Calculated properties

Compound, Symmetry, System, Theory, Remark, Result
CoSi2, Fm-3m, Pd on Si's site, RPBE, not checked against measurements, "formation energy relative to that of Pd's most stable site (extreme Co-rich limit, where a native defect costs no energy) 0.89 eV; formation energy relative to that of Pd's most stable site (extreme Si-rich limit, where a native defect costs no energy) 2.24 eV; formation energy relative to that of Pd's most stable site (chemical potentials midway between their two extremes) 1.56 eV"
CoSi, P2₁3, Pd_Co, RPBE, not checked against measurements, "formation energy relative to that of Pd's most stable site (extreme Co-rich limit, where a native defect costs no energy) 0.47 eV; formation energy relative to that of Pd's most stable site (extreme Si-rich limit, where a native defect costs no energy) 0.00 eV; formation energy relative to that of Pd's most stable site (chemical potentials midway between their two extremes) 0.00 eV"
RuAl, Pm-3m, Pd on Ru's site, r²SCAN, not checked against measurements, "formation energy relative to that of Pd's most stable site (extreme Ru-rich limit, where a native defect costs no energy) 0.00 eV; formation energy relative to that of Pd's most stable site (extreme Al-rich limit, where a native defect costs no energy) 0.00 eV; formation energy relative to that of Pd's most stable site (chemical potentials midway between their two extremes) 0.00 eV"